{"formula": "ordered Ba0.5Ca0.5S (11-20) surface", "sg": "P6_3/mmc, no. 194", "case": "slab thickness = 10.4 Å", "xc": "r2SCAN+rVV10+SOC", "valence band maximum below the vacuum level [eV]": 4.0}
{"formula": "CdInSbS (11-20) surface", "sg": "R3m, no. 160", "case": "slab thickness = 4.4 Å", "xc": "TM", "valence band maximum below the vacuum level [eV]": 5.4}
{"formula": "MgYCuP2", "sg": "P3m1", "case": "(11-20) surface, 8.0 Å film", "xc": "PBEsol", "valence band maximum below the vacuum level [eV]": 3.9}
{"formula": "InAlO3", "case": "(100) film, ca. 10 Å thick, in the ordered crystal's own setting, outermost O sites occupied by Se", "xc": "HSE06", "valence band maximum below the vacuum level [eV]": 6.3}
{"formula": "ZrTeHI", "case": "sheet", "xc": "r2SCAN", "remark": "doubtful", "valence band maximum below the vacuum level [eV]": 4.6}
{"formula": "BeHgS2 (11-20) surface", "sg": "R3m, no. 160", "case": "slab thickness = 5.6 Å", "xc": "LDA", "valence band maximum below the vacuum level [eV]": 6.1}
{"formula": "Al2BP2As (11-20) surface", "sg": "P3m1, no. 156", "case": "slab thickness = 3.7 Å", "xc": "PBEsol+D3(BJ)", "valence band maximum below the vacuum level [eV]": 5.5}
{"formula": "CuGeAsS (11-20) surface", "sg": "R3m, no. 160", "case": "slab thickness = 7.6 Å", "xc": "LDA", "valence band maximum below the vacuum level [eV]": 5.2}